{"formula": "WAs2", "sg": "P-6m2", "xc": "PBEsol", "single-crystal elastic constant C44 [GPa]": 55.09, "Voigt-Reuss-Hill Poisson ratio ν_VRH": 0.290, "longitudinal wave velocity of the polycrystalline aggregate [km s⁻¹]": 4.490, "polycrystalline shear wave velocity [km s⁻¹]": 2.442, "Debye temperature (elastic) [K]": 305.1}